Simulation summary

Formula, System, Method, Minimum bond distance r_min(O–Al) [angstrom], Longest O–Al bond length [angstrom]
bare (0001) surface of α-Al2O3, surface O atom (bonded to 3 Al; 0.1 Å below the surface's top heavy atom; one of 21 alike), r2SCAN+rVV10, 1.69, 1.89